DFT results

Task: estimate the rev-vdW-DF2 result for the band of the antisymmetric B-H stretch of BH2 bonded to two Si (one mode per cell) at the reacting site after the step BH3(g) + H* → BH2* + H2(g) (at a surface Si atom) on H-covered Si(001)-2×1 (2.4 nm² cell) (remark: the product may have lower forms).
Answer: harmonic wavenumber 2484 cm-1